- Ga(C2H5O7P2)(OH)(H2O)2⁻ (aq), trigonal bipyramidal, singlet, ligand bound by 2 phosphoryl O, protonated at alcohol O and phosphoryl O; ligand, in any protonation state: 1-hydroxyethane-1,1-diphosphonate: ωB97M-V/SMD//B3LYP-D4 with 12 explicit outer waters total charge on the outer waters from IAO population analysis -0.21 e
- amorphous In-Ga oxide (In:Ga = 3:1), Ga atom (bonded to 5 O; 3.44 Å from the defect) at an O vacancy (charge +2; the missing O was bonded to 1 In and 2 Ga; nearest metals Ga at 2.1 Å, In at 2.3 Å, Ga at 2.8 Å, In at 3.4 Å and Ga at 3.4 Å): r2SCAN (remark: such values missed their lab check; a learned potential made the glass; includes a lasting rearrangement of the glass) NQCC C_Q for Ga-71 14.8 MHz, EFG asymmetry parameter η 0.72
- amorphous multicomponent oxide with In, Ga and Zn cations in a mole ratio of 2:1:2, Ga atom (bonded to 4 O; 3.70 Å from the defect) at interstitial H (charge -1; as H on metal; nearest metals Zn at 1.7 Å, In at 1.8 Å, In at 2.4 Å, In at 3.1 Å and Zn at 3.6 Å): r2SCAN (remark: not checked against measurements; a learned potential made the glass; usually not the lowest form at this charge; without the cell's charged background, about 0.2 eV higher per unit of positive charge; with the core hole its sign may differ) ΔE_B(Ga 1s, initial state) with respect to the pristine-film Ga average 0.39 eV, defect-induced initial-state shift in the Ga 1s binding energy of the same atom 0.13 eV
- splitting of chemisorbed AlHCl2 into adsorbed AlCl2 and a hydrogen adatom on Al-terminated θ-CuAl2(001): rev-vdW-DF2 (remark: this method puts whole depositions too far uphill) reaction energy E_rxn, non-interacting separate adsorbates 0.15 eV
- Al3Sc [Pm-3m, #221], self-supporting film (orientation (100), thickness 0.61 nm), 3 atomic layers, both faces Al-terminated, 300 K, current along [010]: RPBE on rescaled r2SCAN geometries (remark: not checked against measurements) conductance per unit width in the ballistic limit 5.66 G₀/nm, ballistic Landauer conductance per cross-sectional area G/A 0.707 ×10¹⁵ S/m², per-area ballistic conductance ratio (G/A)/(G/A)_bulk 1.23, conductivity ratio σ/σ_bulk assuming equal, constant relaxation times 0.885
- gaseous InMe(iPr), name: isopropyl(methyl)indium: binary-encounter-Bethe (BEB) theory on Hartree-Fock orbitals with an ωB97M-V threshold (remark: not checked against measurements) total electron-impact ionization cross section at 50 eV 15.1 Å², total electron-impact ionization cross section at 70 eV 15.9 Å², total electron-impact ionization cross section at 100 eV 15.4 Å², total electron-impact ionization cross section at 200 eV 12.2 Å², total electron-impact ionization cross section at 500 eV 7.23 Å², total electron-impact ionization cross section at 1000 eV 4.41 Å²
- hydroxylated m-ZrO2(-111) with 4.5 × 10¹⁴ bridging OH/cm², reaction [C4H10O3P]H* + Hf(NMe2)4 → [C4H10O3P]Hf(NMe2)3* + HNMe2 (Hf(NMe2)4 = tetrakis(dimethylamido)hafnium) at a full inhibitor layer of butylphosphonic acid (bound by BuPO3H2 + OH* → PC4H10O3* + H2O; 4.5 per nm²), less one molecule per cell,, 1.33 nm² cell, gas at 10 Pa: transition-state theory on r2SCAN+rVV10 (remark: not checked against measurements; from a constrained structure, not a true saddle; the reference layer relaxed to a lower form; the top may be a constrained point on the way into the layer; with estimated vibrations) log₁₀ of the Arrhenius prefactor for the surface reaction starting from the adsorbed state, in s⁻¹, at 250 °C 7.1, lg(k/s⁻¹) for the reaction starting from the adsorbed state, 250 °C 7.1, decadic logarithm of the reaction probability per incident molecule at 250 °C -5.1
- amorphous multicomponent oxide with In, Ga and Zn cations in a mole ratio of 2:2:1, O atom (bonded to 1 In, 1 Ga and 2 Zn at 1.89 to 2.33 Å), defect-free, quenched sample 2: HSE06 on r2SCAN geometries (remark: such values missed their lab check; a learned potential made the glass) nuclear quadrupole coupling constant C_Q of ¹⁷O 1.83 MHz
- HfZrO4 [Pc], Ga migration by the interstitial mechanism, an ordered alloy, path: the lowest for long-range travel along one line, charge +1: r2SCAN (remark: a rival form or path lies close; not checked against measurements) migration barrier at a hydrostatic volumetric strain of -1.5% 1.839 eV, migration barrier at a hydrostatic volumetric strain of +1.5% 1.460 eV, migration energy at -2% biaxial strain in the (001) plane 2.055 eV, migration energy at -1% strain under uniaxial stress along [100] 1.720 eV, migration energy at +1% strain under uniaxial stress along [100] 1.583 eV
- free-standing Hf0.5Zr0.5O2 slab (parent phase: polar orthorhombic Pca21, orientation: (001), cation layers: 6), polar axis c, Hf and Zr in alternate planes, 1×2 cell, with 2 × (OH⁻ added on the positive face and H⁺ added on the negative face), doped with 2 Gd for Hf and 1 O vacancy per 53 Å² cell, dopants in the middle layers: PBEsol on r2SCAN+rVV10 geometries (remark: not checked against measurements; the doped film is only metastable) energy to dissolve cubic bixbyite Gd2O3 in the host and precipitate monoclinic HfO2 0.062 eV per Gd
- unfunctionalized AlN(10-10), ordered monolayer of the thiol C8H18S (R-SH → RS* + H*, R = octyl, H* on a surface anion), 3.24 molecules per nm², 1 per cell: rev-vdW-DF2 (remark: this kind of calculation missed its lab check; such tilts were far too large) chain tilt θ_t away from the perpendicular to the surface 52 deg
- amorphous multicomponent oxide with In, Ga and Zn cations in a mole ratio of 1:1:2, O atom (bonded to 1 In and 3 Zn; 3.52 Å from the defect) at interstitial H (charge +1; as a hydroxyl; nearest metals Zn at 2.3 Å, In at 2.5 Å, Zn at 2.6 Å, In at 2.7 Å and Zn at 3.2 Å): r2SCAN (remark: not checked against measurements; a learned potential made the glass; without the cell's charged background, about 0.2 eV higher per unit of positive charge; with the core hole its sign may differ) ΔE_B(O 1s, initial state) with respect to the pristine-film O average 0.13 eV, defect-induced initial-state shift in the O 1s binding energy of the same atom 0.14 eV
- a-HfO2 (6.7 OH/nm²), reaction Hf(NEtMe)4 → HfC12H32N4(H)* (in which the surface's O-H bond parts, with what it took from the surface in brackets; Hf(NEtMe)4 = tetrakis(ethylmethylamido)hafnium) at a full inhibitor layer of (dimethylamino)trimethylsilane (bound by SiMe3(NMe2) + H* → SiC3H9* + C2H7N; 2.5 per nm²), less one molecule per cell,, 1.19 nm² cell: optB88-vdW//r2SCAN+rVV10 (remark: not checked against measurements; one patch of a glass that a learned potential made) E_TS − E(separated reactants) -0.78 eV, ΔE_TS = E_TS(with inhibitor) − E_TS(without inhibitor), best site on each surface 0.95 eV
- Ni in place of one Ru atom in the top plane of the Ru(10-10) surface: rev-vdW-DF2 (remark: this method missed its lab check on pure metals) substitutional formation energy referenced to ferromagnetic solid Ni and to solid Ru -0.36 eV, segregation energy ΔE_seg referenced to a like site 4.6 Å beneath the surface (negative values favour this site) -0.68 eV
- the gas-phase dissociation GaMe(OEt) → Ga(OEt) + CH3: B2GP-PLYP-D3(BJ)//ωB97X-D3(BJ) (remark: not checked against measurements) ΔE_diss(0 K) 0.86 eV
- BHI* dissociation to BI* + H* at the (321) surface of molybdenum: optB88-vdW//rev-vdW-DF2 (remark: the same calculation in rev-vdW-DF2 missed its lab check; a lower path, on which other bonds change too, may exist; further bonds break past the saddle) activation energy from the adsorbed reactant 0.76 eV
- InAs (F-43m) with Sn on 3.7% of the In sites (6.6×10²⁰ cm⁻³), periodic array of neutral dopants, at the undoped r2SCAN+rVV10 lattice, no spin-orbit coupling: r2SCAN (remark: not checked against measurements; the band is ill-defined at some k-points; the Fermi level is uncertain; the sampled k-points may miss some valleys) ε_F − ε_c 1.377 eV
- CH2 on clean W(110), coverage 0.88 per nm², intact: RPBE (remark: the same calculation in r2SCAN+rVV10 missed its lab check) energy of adsorption, negative when adsorption is favorable -4.52 eV
- gas-phase reaction AsH2Br → AsH2 + Br: ωB97M-V//PBE0-D3(BJ) bond-breaking enthalpy at 298 K 245.5 kJ/mol, Gibbs energy change on reaction at 298 K and 1 bar 210 kJ/mol, Gibbs energy change on reaction at 500 K and 1 bar 185 kJ/mol, Gibbs energy change on reaction at 700 K and 1 bar 161 kJ/mol
- the reaction Ir(EtCp)(cod)(g) + 9/4 (CH3)3CNH2(g) → Ir(s) + 87/8 C2H4(g) + 9/4 HCN(g), cod: 1,5-cyclooctadiene: optB88-vdW//rev-vdW-DF2 (remark: this method missed its lab check, putting depositions too far uphill) electronic energy change of the reaction, ΔE 10.92 eV, free energy of reaction, ΔG_r, at 200 °C and a partial pressure of 1 bar for each gas 1.82 eV, free energy of reaction, ΔG_r, at 300 °C and a partial pressure of 1 bar for each gas 0.14 eV, free energy of reaction, ΔG_r, at 400 °C and a partial pressure of 1 bar for each gas -1.53 eV
- GeH3⁻ + H dissociation channel of electron attachment to an isolated GeH4 molecule: CCSD(T)//ωB97X-D3(BJ) (remark: not checked against measurements) thermochemical onset at 0 K 2.00 eV
- aqueous cleavage of the Si-Si bond of Si(SiH3)(CH3)(OH)-SiH3 (a cluster model of silicon with carbon) by OH⁻, 3 further explicit waters, etchant at 1 mol/L, associative path: ωB97M-V/SMD//B3LYP-D4 (remark: this method missed its lab check; the change with temperature is unreliable; B3LYP-D4 and ωB97M-V disagree, so the saddle may be misplaced) free energy of activation ΔG_act (80 °C, max. rise from reactants or any prior minimum) 53.7 kJ/mol, decadic logarithm of the Eyring–Polanyi rate per bond in s⁻¹ at 80 °C with etchant at 1 mol dm⁻³ 4.9
- amorphous SiO2 with a free OH density of 1.4 nm⁻², etch step (*O)3Si(OH) + HF(g) → (*O)2SiF(OH) + *OH (HF breaking the Si-O back bond), at the Si that starts bonded to O at 1.62, O at 1.64, O at 1.64 and O at 1.66 Å, whose 1.64 Å bond breaks, 1.45 nm² cell: HSE06-D3(BJ)//r2SCAN+rVV10 (remark: r2SCAN+rVV10 missed its lab check on barriers; a lower adsorbed state, with the proton already passed, may exist; one patch of a glass that a learned potential made; one site of one small amorphous model; the surface is metastable, as it has a lower form) reaction barrier measured from the adsorbed initial state 1.23 eV
- LaMgGa [P-62m, #189], r2SCAN structure: LAK + Boltzmann transport with a constant relaxation time (remark: the same calculation in r2SCAN missed its lab check on Hall coefficients for a constant mean free path; so anisotropic that a polycrystal's value can lie far from the mean) weak-field ordinary Hall coefficient at 295 K with the magnetic field along the a axis -119 ×10⁻¹⁰ m³/C, low-field ordinary R_H (295 K, H ∥ c) 201 ×10⁻¹⁰ m³/C, ordinary Hall effect (OHE) coefficient averaged over orientations at 295 K (weak field, negative for electrons) -12.7 ×10⁻¹⁰ m³/C
- a-SiCN:H (21 at.% H, Si46N32C26H28), one H2 molecule, at one cell's bottleneck, in a ring of 8 Si, 4 C and 4 N atoms, centred 1.62 Å from the nearest atom of the undisturbed glass, closest contact H to H 1.57 Å, at the transition state: r2SCAN+rVV10 (remark: the glass is a bond-switching model; for the intact gas, which may also react with the glass) overall charge on the molecule by Bader partitioning -0.04 e, molecular bond distance d_mol 0.751 Å, displacement of the most displaced atom of the amorphous host 0.29 Å, strain energy stored in the glass 0.17 eV
- H interstitial (H_i) near the interface, m-HfO2(001) on a-SiO2, 0.6 Å into the monoclinic HfO2 from interface 2, bonded to 1 O at charge +2, bonded to 1 Hf + 1 Si at charge -1: HSE06 (remark: one site in one model) total spin magnetisation in charge state +2 1 Bohr magnetons, shortest interatomic distance from the H atom to a bonded neighbour, O, charge state +2 0.981 Å, partial charge of the hydrogen atom from intrinsic atomic orbitals, charge state +2 0.41 e, Hirshfeld spin on the main spin-bearing atom, O, q = +2 0.86 Bohr magnetons
- gas-phase reaction SbCl3(NH3) → SbCl3 + NH3: a collision-limit estimate on ωB97M-V//PBE0-D3(BJ) (remark: not checked against measurements) upper bound on log10(k∞/s⁻¹) at 200 °C 12.0, upper bound on log10(k∞/s⁻¹) at 300 °C 12.8
- V_O with added S near the a-Al2O3/a-InGa3Zn2O8 interface, 0.3 Å into the amorphous InGa3Zn2O8 from interface 1: r2SCAN (remark: one site in one model; not checked against measurements) binding energy E_b referenced to an isolated S atom, positive for a bound state, with the defect charge unchanged at 0 3.81 eV
- Rh2Si [Pnma, #62]: PBEsol + Boltzmann transport (remark: the same calculation in r2SCAN missed its lab check; the mean free path is too short for Boltzmann transport to be reliable) electron mean free path λ along a at 295 K, from the ρλ product and the phonon-limited resistivity 2.95 nm, λ_b at 295 K, electron mean free path from (ρλ)_b/ρ_ph,b 2.71 nm, c-axis electron mean free path at 295 K, ρλ/ρ_ph 3.00 nm, current-weighted electron MFP along a at 295 K 3.46 nm, λ_e along b (current-weighted, T = 295 K) 3.33 nm, current-weighted electron MFP along c at 295 K 3.57 nm
- (10-14) facet of MnCl2, reaction Mn* + 2 Cl* + 2 pyridine(g) → Mn vacancy + MnCl2(py)2(g) (py = pyridine) at a top Mn atom (originally bonded to 5 Cl), 1.58 nm² cell: HSE06-D3(BJ)//r2SCAN+rVV10 (remark: not checked against measurements) overall reaction energy, normalized per atom removed 0.69 eV
- OH-terminated α-Al2O3(0001) with a bridging-OH coverage of 15.3 per nm², reaction O-AlEt2* + H2O → O-AlEt(OH)* + C2H6 (co-reactant's ligand exchange; following O-H* + AlEt3 → O-AlEt2* + C2H6; the grafted Al is bonded to one O and one OH of the surface), 1.37 nm² cell: transition-state theory on HSE06-D3(BJ)//r2SCAN+rVV10 (remark: r2SCAN+rVV10 missed its lab check on barriers) base-10 logarithm of the per-site rate (s⁻¹, per free site) of barrier crossing from the gas at 1 Torr and 100 °C 0.8, base-10 logarithm of the per-site rate (s⁻¹, per free site) of barrier crossing from the gas at 1 Torr and 200 °C 1.0, base-10 logarithm of the per-site rate (s⁻¹, per free site) of barrier crossing from the gas at 1 Torr and 300 °C 1.2, base-10 logarithm of the per-site rate (s⁻¹, per free site) of barrier crossing from the gas at 1 Torr and 400 °C 1.4, log10 k (s⁻¹) for barrier crossing from the adsorbed state, 100 °C 3.0, log10 k (s⁻¹) for barrier crossing from the adsorbed state, 200 °C 5.0
- the gas-phase ion-pair formation e⁻ + Ga(acac) → Ga⁺ + acac⁻ + e⁻, acac: acetylacetonato: r2SCAN-D4//ωB97X-D3(BJ) (remark: not checked against measurements) thermochemical onset at 0 K 7.78 eV